We ran HSE06 on C10H8Cl2O3 (Cc) and found that its calculated E_gap is 3.72 eV.
When Rb2SmTmS4 (P2/m) is calculated with HSE06 (remark: 4f levels left out), the calculated E_gap is 3.15 eV.
We ran HSE06 on RhSbSe4 (C2/m) and found that its calculated E_gap is 0.63 eV.
When CuC4N10H10Cl2 (P-1) is calculated with r²SCAN+rVV10, the calculated E_gap is 1.50 eV.
We ran r2SCAN on LaNiIn5 intermetallic (P4/mmm, No. 123) and found that its calculated E_gap is 0.00 eV.
We ran HSE06 on Ca2AgNpO6 (C2/m) and found that its calculated E_gap is 1.88 eV.
When KMgInI4 (P21/m) is calculated with r²SCAN+rVV10, the calculated E_gap is 3.35 eV.
We ran HSE06 on Mn2O3(OH) (Pmc21, No. 26) and found that its calculated E_gap is 2.99 eV.
When LuTa3O9 (P21/m) is calculated with GW (G₀W₀@r²SCAN), the calculated E_gap is 5.30 eV.
When BaTh(PO4)2 (C2/c) is calculated with HSE06, the calculated E_gap is 7.50 eV.
We ran HSE06 on AgMnSe2 (R3m) and found that its calculated E_gap is 0.00 eV.
We ran HSE06 on KRuCl4 (P-1) and found that its calculated E_gap is 1.85 eV.
We ran r2SCAN on CaPd4CuSn2 intermetallic (R-3m, No. 166) and found that its calculated E_gap is 0.00 eV.
When Ba4AlSbO8 (Cmmm) is calculated with HSE06, the calculated E_gap is 4.43 eV.
We ran HSE06 on BiPaO4 (bismuth protactinium oxide) (I41/amd, No. 141) and found that its calculated E_gap is 3.45 eV.
We ran r²SCAN+rVV10 on FeSc7Br12 (R-3) and found that its calculated E_gap is 0.11 eV.
We ran HSE06 on SnTe2Se6 (C2/m, No. 12) and found that its calculated E_gap is 0.60 eV.
We ran HSE06 on Cu2CdSnTe3S (Cm, No. 8) and found that its calculated E_gap is 0.73 eV.
We ran r²SCAN+U on LiSr4Mo3O12 (lithium strontium molybdenum oxide) (Im-3m, No. 229) and found that its calculated E_gap is 1.52 eV.
When MnSc2Se4 (manganese scandium selenide) (Fd-3m, No. 227) is calculated with HSE06, the calculated E_gap is 1.89 eV.
We ran HSE06 on InAsO4 (I41/amd, No. 141) and found that its calculated E_gap is 3.86 eV.
When RbBeRhSe3 (rubidium beryllium rhodium selenide) (Cmcm, No. 63) is calculated with r2SCAN, the calculated E_gap is 0.68 eV.
We ran r2SCAN on Ba2ZrO3 (Immm) and found that its calculated E_gap is 0.00 eV.
When LiBa2GeH (P21/m, No. 11) is calculated with r²SCAN+rVV10, the calculated E_gap is 0.48 eV.